Computed values

compound & space group & system & method & remark & result \\
\hline
amorphous indium gallium zinc oxide with an atomic ratio of In:Ga:Zn = 2:1:1 & - & O atom (bonded to 2 In and 2 Zn; 3.28 Å from the defect) at interstitial H (charge +1; as a hydroxyl; nearest metals In at 2.6 Å, In at 2.8 Å, Ga at 2.8 Å, In at 2.9 Å and Ga at 3.1 Å) & r²SCAN & not checked against measurements; a learned potential made the glass; without the cell's charged background, about 0.2 eV higher per unit of positive charge; with the core hole its sign may differ & initial-state oxygen 1s core-electron binding energy minus its mean value in the film without defects 0.22 eV; O 1s BE shift (initial state only, same atom, defective minus pristine) 0.11 eV \\
dissociation step *CH$_{3}$CO → *CH$_{3}$ + *CO on the (111) facet of Ir & - & - & rev-vdW-DF2 & this method missed its lab check & intrinsic activation energy of the surface step, from the adsorbed reactant 1.35 eV \\
elementary step CHNH* → CNH* + H* at the Al/Sc-terminated (111) surface of Al$_{3}$Sc & - & - & r²SCAN+rVV10//rev-vdW-DF2 & the same calculation in rev-vdW-DF2 missed its lab check & intrinsic activation energy of the surface step, from the adsorbed reactant 1.71 eV \\
gas-phase ion-pair formation e⁻ + C5F12 → n-C3F7⁻ + C2F5⁺ + e⁻ & - & parent molecule: perfluoropentane & ωB97M-V//ωB97X-D3(BJ) & not checked against measurements & thermochemical threshold at 0 K 10.81 eV \\
β-Ga2O3 & C2/m & N on O's site next to a vacancy of Ga, charge +3, spin 1/2, on the Ga site with 4 O at a mean 1.84 Å and the O site with 3 Ga at a mean 1.91 Å, about Cs symmetry, nucleus: Ga with 4 O at 1.83 to 1.86 Å, 5.49 Å from the atom with the most spin & HSE06 & the isotropic part lacks core polarization & principal value of A(⁶⁹Ga) closest to zero 7.67 MHz; ⁶⁹Ga A-tensor eigenvalue of intermediate magnitude 7.83 MHz; ⁶⁹Ga A-tensor eigenvalue of largest magnitude 9.16 MHz \\
c-Si & - & boron-selenium pair (B$_\text{Si}$–Se$_\text{Si}$), charge +1, atom: Se with 1 B at 2.46 Å and 3 Si at 2.50 Å, part of the defect & r²SCAN ΔSCF & such values missed their lab check, which had only other elements; one k-point can split like atoms by about 0.3 eV; less sure, as charge may have moved towards the hole & Se 3d core-level binding energy shift relative to substitutional Se on the Si site in charge state 0 0.87 eV; final-state component of the Se 3d CLS (vs. Se_Si with q = 0) 0.09 eV \\
elementary step Si$_{2}$H$_{6}$_ad → 2 SiH$_{3}$_ad on Si-terminated CoSi$_{2}$(111) & - & - & harmonic transition-state theory on RPBE//rev-vdW-DF2 & - & common logarithm of the rate constant of the back reaction in s⁻¹ per site, at 300 °C and unit coverages -6.4; log10 of the probability of reaction per surface impingement from the gas at 300 °C -14.1 \\
disordered RuO$_{2}$ layer on Ru(0001), with 3.8 OH per nm² (a model of ruthenium's native oxide) & - & reaction [C4H12NSi]* + Ru(tmm)(CO)3 → [C4H12NSi]Ru(tmm)(CO)2* + CO (Ru(tmm)(CO)3 = tricarbonyl(trimethylenemethane)ruthenium) at a full inhibitor layer of bis(dimethylamino)dimethylsilane (bound by SiMe2(NMe2)2 + H* → SiC4H12N* + C2H7N; 1.9 per nm²), 1.57 nm² supercell & rev-vdW-DF2//r²SCAN+rVV10 & not checked against measurements; its electronic state is in doubt; one patch of a glass that a learned potential made & adsorbed-product state energy with respect to the isolated reactants 0.88 eV; reaction energy to the fully separated products, referenced to the separated reactants 0.90 eV \\
the reaction CO2* → CO* + O* on Ru(10-11) & - & - & optB88-vdW//rev-vdW-DF2 & not checked against measurements & reaction energy with each species adsorbed separately -1.27 eV \\
TiSi2 & Fddd & interstitial N, under 1 bar of N2, if no compound forms & r²SCAN & not checked against measurements & log10 of the nitrogen solubility (atoms per host atom) at 100 °C -12.5; log10 of the nitrogen solubility (atoms per host atom) at 400 °C -9.0; log10 of the nitrogen solubility (atoms per host atom) at 800 °C -7.4 \\
the reaction Al(Cp)* → Al* + (Cp)* on Al/Ir-terminated IrAl(110) & - & - & rev-vdW-DF2 & this method missed its lab check & intrinsic activation energy of the surface step, from the adsorbed reactant 1.16 eV; apparent activation barrier, referenced to the gas-phase reactant -2.18 eV \\
the aqueous cleavage of the Ga-O bond of Ga(OH)2(H2O)-OIn(OH)2(H2O) (a cluster model of an oxide of In, Ga, Zn or Sn, such as IGZO or ITO) by HF with H3O⁺ & - & 3 further explicit waters, etchant at 1 mol/L, its parts already together, a path on which the metal first binds the new group & r²SCAN-D4/SMD//B3LYP-D4 & this method missed its lab check; includes the metal's uptake of water; the metal may hold too few waters; forms with a further bridge, which can be much lower, were left out & ΔG of the reactant complex vs. separated reactants (25 °C) -100.0 kJ mol⁻¹; ΔG of TS1 for Ga-F bond formation at 25 °C with respect to the separate reactants -49.0 kJ mol⁻¹; free-energy difference at 25 °C (first intermediate, with the bond intact and a non-water entering group attached to the metal, minus separated reactants) -116.8 kJ mol⁻¹; relative Gibbs energy of TS2 (hydrogen transfer, 25 °C, separated reactants as zero) -72.2 kJ mol⁻¹; Gibbs free energy of the second intermediate (bond intact, new non-water ligand on the metal) relative to the separated reactants at 25 °C -68.1 kJ mol⁻¹; product-complex free energy at 25 °C, referenced to the free reactants -86.4 kJ mol⁻¹ \\
hexagonal palladium silicide (Pd$_{2}$Si) & #189 & interstitial fluorine (F$_\text{i}$) diffusion, direction of maximum diffusivity [001], in F$_{2}$ at 1 bar, extrapolated from infinite dilution, compound phases not considered & RPBE + harmonic transition-state theory on rescaled r²SCAN geometries and vibrations & not checked against measurements; beyond the dilute limit, so only a formal value & log₁₀ of the permeability Φ (atoms m⁻¹ s⁻¹) at 100 °C 11.6; log₁₀ of the permeability Φ (atoms m⁻¹ s⁻¹) at 400 °C 14.5; log₁₀ of the permeability Φ (atoms m⁻¹ s⁻¹) at 800 °C 16.0 \\
Rh & Fm-3m & free-standing 0.76 nm thick (100) film, 4 atomic layers, with 6.9 O atoms/nm² adsorbed in an ordered layer on the top face & RPBE on rescaled r²SCAN geometries & this method missed its lab check on elements' work functions & (Φ$_{top}$ + Φ$_{bottom}$)/2 5.13 eV \\
bare Ru(0001) versus amorphous SiO2 with 4.1 OH per nm² & - & initial uptake of tricarbonyl(trimethylenemethane)ruthenium after the inhibitor butanal (100 Pa; a layer with a one-molecule gap in each cell wherever it stays), precursor at 10 Pa & transition-state theory on optB88-vdW//r²SCAN+rVV10 (no better than guessing on published processes) & r2SCAN+rVV10 missed its lab check on sticking probabilities; first steps on ideal surfaces, not a film's selectivity; one patch of a glass that a learned potential made; the reference surface relaxed to a lower form; the slab has a lower form; this approach missed its lab check on selectivity; uptake on Ru(0001) is rough & log10 of the uptake selectivity for Ru(0001) over SiO$_{2}$ (ratio of rates) at 150 °C 0.6 \\
hydroxylated α-cristobalite SiO$_{2}$(101) (single silanols, 4.9 OH/nm²) & - & C atom (in C12H29HfN3; bonded to 2 H, N and C; one of 5 alike) of the adsorbed product of the step O-Hf(NEt2)3* + H → O-Hf(NEt2)2(NEtCHMe)* + H2 (earlier: Hf(NEt2)4 binds at O-H and loses NEt2 as HNEt2), θ = 0.61 nm⁻² & PBEsol ΔSCF on r²SCAN+rVV10 geometries & its lab check passed, but had no case like this; the product may have lower forms & E$_{B}$(C 1s) (adsorbate-free surface E$_{vac}$ = 0, calibrated to one experimental line) 290.75 eV \\